{"formula": "Zn2SSe", "sg": "R-3m", "xc": "DFT-LDA", "density of electronic states g(E) within roughly 0.2 eV on either side of the Fermi level [states/eV per atom]": 0.184}